[r2SCAN on PBEsol geometries] CuAl2 (space group I4/mcm), randomly placed Cu atoms on Al sites, 6.2 per 100 lattice sites, or 9% of the Al sites: approximate Cu share of the projected DOS at the Fermi level = 62 %, approximate Al share of the projected DOS at the Fermi level = 38 %
[r2SCAN on PBEsol geometries] Co20Al80 with an amorphous structure, melted and then quenched (remark: a learned potential made the glass): approximate Co share of the PDOS at EF = 72 %, approximate Al share of the PDOS at EF = 28 %
[r2SCAN on PBEsol geometries] Pd2Si (space group P-62m), randomly distributed Si vacancies, defect-to-lattice-site ratio 3.2:100, corresponding to 10% of the silicon positions (remark: many defects may have changed form on relaxing): approximate Si share of the projected DOS at the Fermi level = 13 %, approximate Pd share of the projected DOS at the Fermi level = 87 %
[r2SCAN on PBEsol geometries] RuAl (space group Pm-3m), randomly placed interstitial N atoms, 6.1 per 100 lattice sites: approximate Ru share of the projected DOS at the Fermi level = 98 %, approximate Al share of the projected DOS at the Fermi level = 0.0 %, approximate N share of the projected DOS at the Fermi level = 2 %